Within B3LYP-D4/C-PCM with no outer waters, aqueous [Cr(NH3)2(H2O)4]³⁺ (octahedral, quartet) is found to have a r(Cr–NH₃) of 2.046 Å, a length of the shortest Cr–OH₂ bond of 2.006 Å and a maximum Cr–O distance to coordinated water of 2.032 Å.